Formula & Space group & System & Method & Remark & Result & experimental value \\
\hline
Pb4C3Ge & P-4m2 & at 2 GPa & LDA & - & volume 19.3 Å³ per atom & - \\
Nb2W3 & Fmmm & -3% biaxial strain in the (001) plane & PBEsol & - & longest distance from W to its first shell of neighbours 3.215 Å; strain normal to the (001) plane 3.034 % & - \\
ScBiAl2O6 & R3 & +1% isotropic strain within the (0001) plane & r2SCAN & - & volume 10.5 Å³ per atom & - \\
wurtzite AlP & P63mc & - & PBEsol & without LO-TO splitting & highest zone-center phonon frequency 433 cm⁻¹ & - \\
Cd3ZnS3Se & Ima2 & - & PBEsol & - & computed band gap 0.90 eV & - \\
LuScTa2Se8 & Cm & - & PBE & - & volume 27.6 Å³ per atom & - \\
TaNbSeSTe2 & P3m1 & under 2 GPa pressure & r²SCAN+D3(BJ) & - & lattice constant a 3.502 Å; lattice constant c 25.97 Å; density 7.708 g/cm³; mean distance to the nearest neighbour 2.609 Å; shortest distance from S to its first shell of neighbours 2.463 Å; longest distance from S to its first shell of neighbours 2.466 Å & - \\
beta-GaS & P63/mmc & (0001)-plane biaxial strain: +2%, cell clamped out of plane & MACE-MPA-0+D3(BJ) (machine-learned potential) & - & energy relative to the unstrained cell 7.480 meV/atom; mean in-plane stress, positive in tension 2.548 GPa & - \\
Cs2PbSnI6 & P4/m & under 2 GPa pressure & LDA & - & volume 40.7 Å³ per atom & - \\
L12 Ni3Pt & Pm-3m & - & PBE & - & density of states within about 0.2 eV of the Fermi level 1.634 states/eV per atom; mean Fermi velocity 2.509 10⁵ m/s; spin polarisation near the Fermi level -67.34 %; largest spin moment on one atom 0.719 μB & - \\
Cr4GaAlB4 & Cmmm & - & MACE-MPA-0 (machine-learned potential) & - & bulk modulus 221 GPa & - \\
ordered Zr0.25Ti0.75O2 & C222 & +0.8% isotropic strain within the (010) plane & HSE03 & - & computed smallest direct gap 3.413 eV & - \\
marcasite FeS2 & - & - & PBE0 & - & computed band gap 2.76 eV & - \\
LiTaO3 & Cmcm & - & LDA & - & computed smallest direct gap 3.602 eV & LiTaO3 (R3c): smallest direct gap 4.9 eV (298 K) \\
MnNiF4 & Cmmm & at the lattice parameters of FeNiF4 & PBEsol & - & net magnetic moment 1.15 μB per atom & - \\
WPtSe4 & P2/m & - & rVV10 & - & lattice constant a 5.648 Å; lattice constant b 3.613 Å; lattice constant c 6.647 Å; density 8.511 g/cm³; mean distance to the nearest neighbour 2.573 Å; β of the conventional cell 91.72 ° & - \\
Nb2S5 & Pmmn & - & SevenNet-0 (machine-learned potential) & without LO-TO splitting & highest zone-center phonon frequency 525 cm⁻¹ & - \\
LiLa3In4 & I4mm & - & SevenNet-0 (machine-learned potential) & without LO-TO splitting & highest zone-center phonon frequency 183 cm⁻¹ & - \\
In2BAlN4 & Cm & - & LDA & doubtful: it includes the strain energy of another functional's geometry & formation energy -0.63 eV per atom & - \\
Cr2O3 & R-3c & +2.25% uniaxial strain along [11-20] & PBEsol & - & largest spin moment on one atom 2.128 μB; energy relative to the unstrained cell 2.706 meV/atom; uniaxial stress, positive in tension 4.245 GPa & unstrained Cr2O3 (R-3c): ordered moment 2.8 μB (for Cr, 4.2 K) \\
TiCu & R-3m & - & WC & - & density of states within about 0.2 eV of the Fermi level 1.230 states/eV per atom & - \\
ZnHgSeTe & Pmm2 & at the lattice parameters of CdHgSeTe & PBE & doubtful & shear modulus (Hill average) 15.95 GPa; Young's modulus (Hill average) 39.17 GPa; Poisson's ratio (Hill average) 0.228; longitudinal speed of sound in a polycrystal 2.775 km/s; transverse speed of sound in a polycrystal 1.648 km/s; elastic Debye temperature 168.7 K & - \\
Ti3CrMo2N6 & P-6 & -0.75% isotropic strain within the (0001) plane & PBEsol & - & volume 9.9 Å³ per atom & - \\
Ga4PN3 & P-43m & - & PET-MAD-S 1.6 (machine-learned potential) & - & lowest optical phonon at the zone centre (negative if imaginary) 157.1 cm⁻¹ & - \\